formula & space group & theory & remark & total magnetic moment per atom [Bohr magnetons per atom] \\
\hline
TbCuAs2 & P4/nmm & r²SCAN & 4f moments left out & 0.00 \\
Zr4Tc & I4/m & r²SCAN & - & 0.00 \\
Tl$_{4}$V$_{2}$O$_{7}$ & No. 164 & HSE & - & 0.00 \\
Th$_{2}$Cu$_{7}$Ga$_{3}$ & No. 10 & r²SCAN & - & 0.00 \\
Cu2ZnGeTe2S2 & Pmn21 & r²SCAN+rVV10 & - & 0.00 \\
ω-Hf & - & r²SCAN & - & 0.00 \\
NaAgGa2O4 & I-4 & HSE & - & 0.00 \\
Sc$_{3}$PbC & No. 221 & r²SCAN+rVV10 & - & 0.00 \\
Sr$_{3}$MgIn & No. 63 & DFT-LDA & - & 0.00 \\
Zr$_{3}$SnO & No. 63 & r²SCAN & - & 0.00 \\
In$_{2}$SiTe & No. 122 & r²SCAN+rVV10 & - & 0.00 \\
In$_{3}$Te$_{4}$ & No. 166 & r²SCAN+rVV10 & - & 0.00 \\
PdGeS & No. 29 & r²SCAN & - & 0.00 \\
RbKSn$_{2}$O$_{3}$ & No. 166 & r²SCAN+rVV10 & - & 0.00 \\
BaPtAs$_{2}$ & No. 63 & r²SCAN & - & 0.00 \\
orthorhombic NiGe & Pnma & r²SCAN+rVV10 & - & 0.00 \\
RbCu5V3O13 & P-1 & r²SCAN+U & the magnetic order is undecided & 0.00 \\
GeNb$_{2}$O$_{6}$ & No. 15 & r²SCAN+rVV10 & - & 0.00 \\
HfSe2S & P-1 & r²SCAN & - & 0.00 \\
YSc2S3 & P-3m1 & r²SCAN & - & 0.00 \\
La$_{3}$RhO$_{6}$ & No. 14 & HSE & - & 0.00 \\
CsCa(CO$_{3}$)F & No. 189 & r²SCAN & - & 0.00 \\
Bi$_{3}$InTe$_{4}$ & No. 166 & r²SCAN+rVV10 & - & 0.00 \\
Sb$_{8}$Se$_{3}$ & No. 166 & r²SCAN+rVV10 & - & 0.00 \\